{"formula": "Cs8Pb7HgBr24", "sg": "P-1", "xc": "DFT-r2SCAN", "optical dielectric constant calculated with r2SCAN": 4.21}
{"formula": "InAlF6", "sg": "R-3", "xc": "DFT-r2SCAN", "optical dielectric constant calculated with r2SCAN": 2.14}
{"formula": "LiAlSi2C3", "sg": "Cmc21", "xc": "DFT-r2SCAN", "optical dielectric constant calculated with r2SCAN": 7.04}
{"formula": "SrAl2ThO6", "sg": "P4/mmm", "xc": "DFT-r2SCAN", "optical dielectric constant calculated with r2SCAN": 4.08}
{"formula": "Sc2Te3", "sg": "R-3m", "xc": "DFT-r2SCAN", "optical dielectric constant calculated with r2SCAN": 10.62}
{"formula": "Pb4ZrTiO12", "sg": "Cmmm", "xc": "DFT-r2SCAN", "optical dielectric constant calculated with r2SCAN": 6.06}
{"formula": "sodium lanthanum titanate", "sg": "Pmn21", "xc": "DFT-r2SCAN", "optical dielectric constant calculated with r2SCAN": 5.77}
{"formula": "Ba3Sn2O7", "sg": "I4/mmm", "xc": "DFT-r2SCAN", "optical dielectric constant calculated with r2SCAN": 4.12}
{"formula": "LiYMgB2N4", "sg": "P2/m", "xc": "DFT-r2SCAN", "optical dielectric constant calculated with r2SCAN": 3.83}
{"formula": "CsLiO", "sg": "P21/c", "xc": "DFT-r2SCAN", "optical dielectric constant calculated with r2SCAN": 3.56}
{"formula": "potassium zirconate", "sg": "Pnma", "xc": "DFT-r2SCAN", "optical dielectric constant calculated with r2SCAN": 2.94}
{"formula": "Tm3AlO6", "sg": "Cmc21", "xc": "DFT-r2SCAN", "optical dielectric constant calculated with r2SCAN": 3.66}
{"formula": "Ti2GeO6", "sg": "P42/mnm", "xc": "DFT-r2SCAN", "optical dielectric constant calculated with r2SCAN": 5.96}
{"formula": "K2ZnZrSe3S", "sg": "Cm", "xc": "DFT-r2SCAN", "optical dielectric constant calculated with r2SCAN": 6.14}
{"formula": "LuB3C3", "sg": "P-62m", "xc": "DFT-r2SCAN", "optical dielectric constant calculated with r2SCAN": 10.02}
{"formula": "SrY2Ga2O5S2", "sg": "I4/mmm", "xc": "DFT-r2SCAN", "optical dielectric constant calculated with r2SCAN": 5.05}
{"formula": "Sr2Pb5Cu2S8", "sg": "P-1", "xc": "DFT-r2SCAN", "optical dielectric constant calculated with r2SCAN": 9.87}
{"formula": "Li4Ag5CuCd4In10S24", "sg": "P-4", "xc": "DFT-r2SCAN", "optical dielectric constant calculated with r2SCAN": 6.44}
{"formula": "Bi2O2S", "sg": "Pnnm", "xc": "DFT-r2SCAN", "optical dielectric constant calculated with r2SCAN": 9.21}
{"formula": "BiOS", "sg": "I4/mmm", "xc": "DFT-r2SCAN", "optical dielectric constant calculated with r2SCAN": 8.90}
{"formula": "Mg3CdO4", "sg": "Cmmm", "xc": "DFT-r2SCAN", "optical dielectric constant calculated with r2SCAN": 3.54}
{"formula": "PdSiSe", "sg": "Pca21", "xc": "DFT-r2SCAN", "optical dielectric constant calculated with r2SCAN": 21.68}
{"formula": "TiSn5O12", "sg": "P2/c", "xc": "DFT-r2SCAN", "optical dielectric constant calculated with r2SCAN": 4.49}
{"formula": "Li2Cd3SnP4", "sg": "I-42m", "xc": "DFT-r2SCAN", "optical dielectric constant calculated with r2SCAN": 10.65}